Relaxed structures from a DFT study of CH2CCH2 adsorbed on Ni-terminated δ-Ni2Si(100) (axes b < a < c) precovered with 1.9 Cl per nm²

They can include metastable forms and reference structures, such as a clean host or a free molecule. Learned potentials proposed many of the starting structures, and made any amorphous part.

A slab (C3Cl2H4Ni48Si24), relaxed in rev-vdW-DF2 with the first 32 atoms held:
81
Lattice="10.2355 0 0 -0.551 10.2207 0 0 0 22.5" pbc="T T F"
Ni 0.311 1.679 6
Ni 7.85 4.234 6
Ni 5.154 6.789 6
Ni 2.457 9.344 6
Ni 4.737 0.949 6.646
Ni 2.041 3.504 6.646
Ni 9.58 6.059 6.646
Ni 6.883 8.614 6.646
Si 9.008 0.055 6.872
Si 6.311 2.61 6.872
Si 3.615 5.165 6.872
Si 0.918 7.72 6.872
Si 2.542 1.332 7.232
Si -0.155 3.887 7.232
Si 7.384 6.443 7.232
Si 4.687 8.998 7.232
Ni 8.507 2.226 7.459
Ni 5.81 4.782 7.459
Ni 3.114 7.337 7.459
Ni 0.417 9.892 7.459
Ni 6.777 0.401 8.104
Ni 4.081 2.956 8.104
Ni 1.384 5.511 8.104
Ni 8.923 8.067 8.104
Ni 0.762 2.154 8.508
Ni 8.3 4.709 8.508
Ni 5.604 7.264 8.508
Ni 2.907 9.819 8.508
Ni 9.268 0.329 9.154
Ni 6.571 2.884 9.154
Ni 3.874 5.439 9.154
Ni 1.178 7.994 9.154
Si 2.286 3.769 9.231
Si 7.139 8.874 9.28
Si 4.999 1.225 9.35
Si 9.827 6.336 9.363
Si 6.051 5.037 9.741
Si 8.741 2.478 9.771
Si 3.333 7.587 9.791
Si 0.665 10.127 9.773
Ni 2.806 1.6 9.891
Ni 0.071 4.143 9.907
Ni 7.614 6.689 9.94
Ni 4.918 9.251 9.897
Ni 7.168 0.86 10.559
Ni 1.719 6.001 10.576
Ni 9.384 8.46 10.569
Ni 4.603 3.416 10.657
Ni 0.42 1.709 11.041
Ni 2.551 9.462 11.026
Ni 7.79 4.246 11.079
Ni 5.2 6.782 11.091
Ni 2.041 3.513 11.425
Ni 6.833 8.62 11.483
Ni 4.745 1.01 11.627
Ni 9.525 6.027 11.633
Si 9.025 0.005 11.886
Si 3.589 5.201 11.877
Si 2.534 1.361 12.211
Ni 8.562 2.184 12.162
Si 6.328 2.525 12.232
Si -0.174 3.881 12.21
Si 7.335 6.403 12.249
Ni 3.047 7.383 12.209
Si 4.672 9.024 12.214
Ni 0.452 9.833 12.224
Si 0.776 7.58 12.364
Ni 5.767 4.75 12.558
Ni 6.851 0.331 13.016
Ni 1.448 5.364 12.97
Ni 8.755 8.113 12.979
Ni 3.813 3.13 13.113
C 5.457 3.327 14.134
C 6.347 2.13 14.297
Cl 2.368 4.156 14.633
C 5.854 4.592 14.615
Cl 7.525 9.227 14.562
H 5.777 1.264 14.679
H 7.256 2.322 14.888
H 5.096 5.332 14.89
H 6.827 4.705 15.111

A slab (C3Cl2H4Ni48Si24), relaxed in rev-vdW-DF2 with the first 32 atoms held:
81
Lattice="10.2355 0 0 -0.551 10.2207 0 0 0 22.5" pbc="T T F"
Ni 0.311 1.679 6
Ni 7.85 4.234 6
Ni 5.154 6.789 6
Ni 2.457 9.344 6
Ni 4.737 0.949 6.646
Ni 2.041 3.504 6.646
Ni 9.58 6.059 6.646
Ni 6.883 8.614 6.646
Si 9.008 0.055 6.872
Si 6.311 2.61 6.872
Si 3.615 5.165 6.872
Si 0.918 7.72 6.872
Si 2.542 1.332 7.232
Si -0.155 3.887 7.232
Si 7.384 6.443 7.232
Si 4.687 8.998 7.232
Ni 8.507 2.226 7.459
Ni 5.81 4.782 7.459
Ni 3.114 7.337 7.459
Ni 0.417 9.892 7.459
Ni 6.777 0.401 8.104
Ni 4.081 2.956 8.104
Ni 1.384 5.511 8.104
Ni 8.923 8.067 8.104
Ni 0.762 2.154 8.508
Ni 8.3 4.709 8.508
Ni 5.604 7.264 8.508
Ni 2.907 9.819 8.508
Ni 9.268 0.329 9.154
Ni 6.571 2.884 9.154
Ni 3.874 5.439 9.154
Ni 1.178 7.994 9.154
Si 2.283 3.763 9.232
Si 7.127 8.875 9.23
Si 5.002 1.214 9.351
Si 9.835 6.329 9.368
Si 8.742 2.489 9.774
Si 6.056 5.016 9.793
Si 3.353 7.587 9.768
Si 0.659 10.138 9.76
Ni 2.792 1.582 9.897
Ni 0.086 4.156 9.924
Ni 7.626 6.686 9.901
Ni 4.921 9.253 9.912
Ni 9.342 8.489 10.547
Ni 7.164 0.895 10.567
Ni 4.568 3.337 10.569
Ni 1.772 6.035 10.624
Ni 0.386 1.765 11.049
Ni 7.911 4.315 11.059
Ni 5.179 6.82 11.091
Ni 2.507 9.34 11.053
Ni 2.085 3.516 11.432
Ni 6.867 8.592 11.414
Ni 4.748 0.919 11.627
Ni 9.617 6.057 11.668
Si 3.646 5.166 11.773
Si 8.996 0.076 11.857
Si 0.844 7.721 12.073
Si 2.56 1.306 12.196
Ni 8.514 2.253 12.225
Si 7.374 6.41 12.216
Si 4.677 8.962 12.225
Ni 0.398 9.904 12.187
Si 6.262 2.473 12.295
Si -0.074 3.892 12.252
Ni 5.802 4.701 12.312
Ni 3.094 7.307 12.443
Ni 8.745 8.165 12.949
Ni 6.89 0.219 12.967
Ni 3.996 2.955 13.021
Ni 1.697 5.142 13.188
H 1.48 2.169 14.308
C 2.787 3.924 14.274
C 2.496 2.536 14.481
Cl 2.137 6.988 14.495
Cl 7.472 9.213 14.538
H 4.425 5.354 14.562
C 4.101 4.316 14.659
H 3.049 1.978 15.249
H 4.636 3.739 15.425

A slab (C3Cl2H4Ni48Si24), relaxed in rev-vdW-DF2 with the first 32 atoms held:
81
Lattice="10.2355 0 0 -0.551 10.2207 0 0 0 22.5" pbc="T T F"
Ni 0.311 1.679 6
Ni 7.85 4.234 6
Ni 5.154 6.789 6
Ni 2.457 9.344 6
Ni 4.737 0.949 6.646
Ni 2.041 3.504 6.646
Ni 9.58 6.059 6.646
Ni 6.883 8.614 6.646
Si 9.008 0.055 6.872
Si 6.311 2.61 6.872
Si 3.615 5.165 6.872
Si 0.918 7.72 6.872
Si 2.542 1.332 7.232
Si -0.155 3.887 7.232
Si 7.384 6.443 7.232
Si 4.687 8.998 7.232
Ni 8.507 2.226 7.459
Ni 5.81 4.782 7.459
Ni 3.114 7.337 7.459
Ni 0.417 9.892 7.459
Ni 6.777 0.401 8.104
Ni 4.081 2.956 8.104
Ni 1.384 5.511 8.104
Ni 8.923 8.067 8.104
Ni 0.762 2.154 8.508
Ni 8.3 4.709 8.508
Ni 5.604 7.264 8.508
Ni 2.907 9.819 8.508
Ni 9.268 0.329 9.154
Ni 6.571 2.884 9.154
Ni 3.874 5.439 9.154
Ni 1.178 7.994 9.154
Si 9.835 6.321 9.255
Si 7.129 8.882 9.255
Si 4.996 1.228 9.353
Si 2.312 3.786 9.395
Si 0.656 10.162 9.749
Si 8.747 2.465 9.774
Si 6.025 5.018 9.79
Si 3.344 7.567 9.783
Ni 0.083 4.138 9.907
Ni 7.604 6.679 9.855
Ni 4.919 9.238 9.907
Ni 2.8 1.613 9.952
Ni 7.191 0.837 10.557
Ni 4.542 3.43 10.629
Ni 1.781 5.943 10.578
Ni 9.321 8.515 10.556
Ni 2.498 9.432 11.017
Ni 0.426 1.786 11.054
Ni 7.844 4.232 11.064
Ni 5.131 6.734 11.132
Ni 9.494 6.057 11.449
Ni 6.867 8.534 11.457
Ni 4.765 0.896 11.591
Ni 2.082 3.588 11.664
Si 0.83 7.724 11.917
Si 8.43 10.216 11.939
Si 7.319 6.364 12.141
Ni 8.533 2.182 12.224
Si 6.302 2.457 12.2
Si -0.16 3.884 12.207
Ni 3.026 7.364 12.205
Si 4.67 8.941 12.214
Ni 0.404 9.912 12.192
Si 2.568 1.341 12.274
Ni 5.819 4.691 12.471
Si 3.454 5.189 12.566
Ni 6.843 0.213 12.969
Ni 4.122 2.81 13.007
Ni 1.127 5.636 13.007
Ni 8.812 7.967 13.014
C 4.267 4.653 14.213
C 5.57 5.235 14.414
H 5.621 6.328 14.442
Cl -0.18 6.632 14.545
Cl 7.393 9.188 14.522
C 3.801 3.47 14.867
H 2.725 3.355 15.017
H 6.259 4.74 15.112
H 4.431 3.013 15.641

A slab (C3Cl2H4Ni48Si24), relaxed in rev-vdW-DF2 with the first 32 atoms held:
81
Lattice="10.2355 0 0 -0.551 10.2207 0 0 0 22.5" pbc="T T F"
Ni 0.311 1.679 6
Ni 7.85 4.234 6
Ni 5.154 6.789 6
Ni 2.457 9.344 6
Ni 4.737 0.949 6.646
Ni 2.041 3.504 6.646
Ni 9.58 6.059 6.646
Ni 6.883 8.614 6.646
Si 9.008 0.055 6.872
Si 6.311 2.61 6.872
Si 3.615 5.165 6.872
Si 0.918 7.72 6.872
Si 2.542 1.332 7.232
Si -0.155 3.887 7.232
Si 7.384 6.443 7.232
Si 4.687 8.998 7.232
Ni 8.507 2.226 7.459
Ni 5.81 4.782 7.459
Ni 3.114 7.337 7.459
Ni 0.417 9.892 7.459
Ni 6.777 0.401 8.104
Ni 4.081 2.956 8.104
Ni 1.384 5.511 8.104
Ni 8.923 8.067 8.104
Ni 0.762 2.154 8.508
Ni 8.3 4.709 8.508
Ni 5.604 7.264 8.508
Ni 2.907 9.819 8.508
Ni 9.268 0.329 9.154
Ni 6.571 2.884 9.154
Ni 3.874 5.439 9.154
Ni 1.178 7.994 9.154
Si 2.303 3.769 9.34
Si 9.836 6.324 9.269
Si 7.126 8.89 9.264
Si 4.993 1.223 9.385
Si 3.364 7.597 9.725
Si 8.743 2.475 9.774
Si 6.042 5.019 9.793
Si 0.655 10.146 9.765
Ni 0.099 4.16 9.903
Ni 7.621 6.692 9.865
Ni 4.921 9.251 9.939
Ni 2.775 1.579 9.957
Ni 4.502 3.377 10.532
Ni 7.168 0.867 10.569
Ni 1.883 6.004 10.632
Ni 9.317 8.521 10.573
Ni 0.376 1.774 11.05
Ni 7.941 4.29 11.032
Ni 5.091 6.789 11.109
Ni 2.521 9.323 11.057
Ni 9.553 6.102 11.491
Ni 6.865 8.557 11.465
Ni 2.016 3.58 11.594
Ni 4.713 0.925 11.653
Si 8.983 0.033 11.935
Si 0.887 7.734 11.922
Si 3.605 5.122 12.127
Ni 8.49 2.222 12.223
Si -0.178 3.914 12.219
Ni 5.848 4.677 12.203
Si 7.316 6.403 12.15
Si 4.646 8.953 12.243
Ni 0.419 9.92 12.191
Si 2.543 1.392 12.283
Si 6.249 2.446 12.323
Ni 3.067 7.324 12.573
Ni 6.836 0.22 12.975
Ni 4.067 3.013 12.974
Ni 8.788 8.005 13.036
Ni 1.18 5.616 13.092
C 2.832 5.831 14.116
C 3.782 4.686 14.245
Cl -0.283 6.669 14.544
Cl 7.386 9.225 14.539
C 3.174 7.104 14.623
H 3.269 3.78 14.653
H 4.698 4.926 14.805
H 2.384 7.801 14.917
H 4.144 7.251 15.117

A slab (C3Cl2H4Ni48Si24), relaxed in rev-vdW-DF2 with the first 32 atoms held:
81
Lattice="10.2355 0 0 -0.551 10.2207 0 0 0 22.5" pbc="T T F"
Ni 0.311 1.679 6
Ni 7.85 4.234 6
Ni 5.154 6.789 6
Ni 2.457 9.344 6
Ni 4.737 0.949 6.646
Ni 2.041 3.504 6.646
Ni 9.58 6.059 6.646
Ni 6.883 8.614 6.646
Si 9.008 0.055 6.872
Si 6.311 2.61 6.872
Si 3.615 5.165 6.872
Si 0.918 7.72 6.872
Si 2.542 1.332 7.232
Si -0.155 3.887 7.232
Si 7.384 6.443 7.232
Si 4.687 8.998 7.232
Ni 8.507 2.226 7.459
Ni 5.81 4.782 7.459
Ni 3.114 7.337 7.459
Ni 0.417 9.892 7.459
Ni 6.777 0.401 8.104
Ni 4.081 2.956 8.104
Ni 1.384 5.511 8.104
Ni 8.923 8.067 8.104
Ni 0.762 2.154 8.508
Ni 8.3 4.709 8.508
Ni 5.604 7.264 8.508
Ni 2.907 9.819 8.508
Ni 9.268 0.329 9.154
Ni 6.571 2.884 9.154
Ni 3.874 5.439 9.154
Ni 1.178 7.994 9.154
Si 7.134 8.878 9.233
Si 2.283 3.77 9.252
Si 4.999 1.219 9.372
Si 9.84 6.326 9.386
Si 8.721 2.47 9.789
Si 6.051 5.008 9.789
Si 3.345 7.589 9.783
Si 0.644 10.124 9.78
Ni 2.777 1.577 9.893
Ni 0.07 4.136 9.917
Ni 7.627 6.692 9.899
Ni 4.93 9.259 9.905
Ni 7.15 0.92 10.614
Ni 4.52 3.325 10.582
Ni 1.759 5.987 10.557
Ni 9.388 8.443 10.582
Ni 0.327 1.74 11.045
Ni 7.956 4.311 11.012
Ni 2.512 9.402 11.024
Ni 5.219 6.839 11.073
Ni 1.994 3.494 11.448
Ni 6.887 8.613 11.415
Ni 4.712 0.932 11.657
Ni 9.601 6.043 11.687
Si 3.649 5.162 11.81
Si 9.005 0.064 11.883
Si 2.519 1.335 12.189
Ni 5.838 4.714 12.211
Si 7.392 6.421 12.216
Ni 3.076 7.345 12.22
Si 4.681 8.973 12.211
Ni 0.421 9.862 12.209
Ni 8.419 2.225 12.31
Si -0.123 3.905 12.314
Si 6.159 2.48 12.379
Si 0.82 7.635 12.359
Ni 6.843 0.199 13.004
Ni 3.866 3.092 13.016
Ni 1.623 5.386 13.005
Ni 8.74 8.164 12.988
Cl 9.345 3.074 14.278
C 2.75 4.233 14.254
H 1.8 2.285 14.502
H 3.562 6.249 14.506
Cl 7.426 9.186 14.569
C 2.673 2.913 14.698
C 2.765 5.536 14.739
H 3.244 2.64 15.593
H 2.194 5.755 15.649

A slab (C3Cl2H4Ni48Si24), relaxed in rev-vdW-DF2 with the first 32 atoms held:
81
Lattice="10.2355 0 0 -0.551 10.2207 0 0 0 22.5" pbc="T T F"
Ni 0.311 1.679 6
Ni 7.85 4.234 6
Ni 5.154 6.789 6
Ni 2.457 9.344 6
Ni 4.737 0.949 6.646
Ni 2.041 3.504 6.646
Ni 9.58 6.059 6.646
Ni 6.883 8.614 6.646
Si 9.008 0.055 6.872
Si 6.311 2.61 6.872
Si 3.615 5.165 6.872
Si 0.918 7.72 6.872
Si 2.542 1.332 7.232
Si -0.155 3.887 7.232
Si 7.384 6.443 7.232
Si 4.687 8.998 7.232
Ni 8.507 2.226 7.459
Ni 5.81 4.782 7.459
Ni 3.114 7.337 7.459
Ni 0.417 9.892 7.459
Ni 6.777 0.401 8.104
Ni 4.081 2.956 8.104
Ni 1.384 5.511 8.104
Ni 8.923 8.067 8.104
Ni 0.762 2.154 8.508
Ni 8.3 4.709 8.508
Ni 5.604 7.264 8.508
Ni 2.907 9.819 8.508
Ni 9.268 0.329 9.154
Ni 6.571 2.884 9.154
Ni 3.874 5.439 9.154
Ni 1.178 7.994 9.154
Si 9.832 6.316 9.216
Si 4.983 1.214 9.261
Si 2.303 3.769 9.389
Si 7.137 8.892 9.375
Si 8.747 2.455 9.79
Si 6.038 5.034 9.776
Si 3.341 7.573 9.785
Si 0.627 10.136 9.789
Ni 2.776 1.581 9.918
Ni 0.088 4.122 9.903
Ni 7.629 6.709 9.887
Ni 4.921 9.245 9.91
Ni 7.213 0.796 10.573
Ni 4.457 3.435 10.563
Ni 1.844 5.881 10.569
Ni 9.27 8.592 10.631
Ni 0.424 1.743 11.02
Ni 5.205 6.857 11.021
Ni 2.472 9.42 11.044
Ni 7.903 4.286 11.072
Ni 9.589 6.041 11.39
Ni 4.709 0.941 11.462
Ni 2.043 3.503 11.689
Ni 6.846 8.61 11.661
Si 0.903 7.734 11.821
Si 6.341 2.625 11.875
Ni 8.548 2.178 12.2
Si -0.145 3.905 12.243
Ni 5.773 4.8 12.212
Si 7.369 6.435 12.172
Ni 3.112 7.303 12.205
Si 4.646 9.009 12.23
Si 2.548 1.345 12.299
Ni 0.319 9.866 12.336
Si 3.525 5.072 12.369
Si 8.31 10.151 12.372
Ni 6.602 0.515 12.989
Ni 4.249 2.838 12.968
Ni 1.21 5.695 13.013
Ni 9.016 7.806 13.033
C -0.059 6.719 14.247
Cl 1.848 0.492 14.269
H 8.32 5.576 14.379
Cl 5.36 1.619 14.573
C 8.85 6.501 14.629
H 1.88 7.665 14.567
C 1.22 6.819 14.776
H 8.483 7.009 15.529
H 1.456 6.249 15.682

A slab (Cl2Ni48Si24), relaxed in rev-vdW-DF2 with the first 32 atoms held:
74
Lattice="10.2355 0 0 -0.551 10.2207 0 0 0 22.5" pbc="T T F"
Ni 0.311 1.679 6
Ni 7.85 4.234 6
Ni 5.154 6.789 6
Ni 2.457 9.344 6
Ni 4.737 0.949 6.646
Ni 2.041 3.504 6.646
Ni 9.58 6.059 6.646
Ni 6.883 8.614 6.646
Si 9.008 0.055 6.872
Si 6.311 2.61 6.872
Si 3.615 5.165 6.872
Si 0.918 7.72 6.872
Si 2.542 1.332 7.232
Si -0.155 3.887 7.232
Si 7.384 6.443 7.232
Si 4.687 8.998 7.232
Ni 8.507 2.226 7.459
Ni 5.81 4.782 7.459
Ni 3.114 7.337 7.459
Ni 0.417 9.892 7.459
Ni 6.777 0.401 8.104
Ni 4.081 2.956 8.104
Ni 1.384 5.511 8.104
Ni 8.923 8.067 8.104
Ni 0.762 2.154 8.508
Ni 8.3 4.709 8.508
Ni 5.604 7.264 8.508
Ni 2.907 9.819 8.508
Ni 9.268 0.329 9.154
Ni 6.571 2.884 9.154
Ni 3.874 5.439 9.154
Ni 1.178 7.994 9.154
Si 4.984 1.214 9.252
Si 2.295 3.778 9.371
Si 9.84 6.337 9.355
Si 7.15 8.882 9.37
Si 8.75 2.459 9.776
Si 6.043 5.038 9.772
Si 3.331 7.572 9.796
Si 0.632 10.129 9.797
Ni 2.772 1.579 9.907
Ni 0.083 4.137 9.932
Ni 7.626 6.701 9.94
Ni 4.919 9.239 9.899
Ni 1.81 5.921 10.543
Ni 7.21 0.796 10.559
Ni 4.462 3.433 10.553
Ni 9.355 8.54 10.582
Ni 0.409 1.739 11.012
Ni 7.913 4.286 11.037
Ni 5.192 6.838 11.032
Ni 2.448 9.391 11.057
Ni 4.692 0.919 11.449
Ni 2.079 3.452 11.644
Ni 9.569 6.035 11.584
Ni 6.799 8.617 11.626
Si 6.335 2.611 11.843
Ni 8.536 2.187 12.179
Ni 5.799 4.785 12.2
Ni 3.083 7.285 12.205
Si 0.845 7.657 12.243
Si 4.615 8.993 12.22
Si 2.548 1.316 12.29
Si -0.124 3.866 12.27
Si 3.562 5.056 12.348
Si 7.371 6.44 12.267
Ni 0.308 9.87 12.319
Si 8.287 10.178 12.323
Ni 1.356 5.486 12.916
Ni 8.858 8.006 12.927
Ni 6.582 0.507 12.972
Ni 4.263 2.822 12.955
Cl 1.827 0.559 14.258
Cl 5.362 1.611 14.556
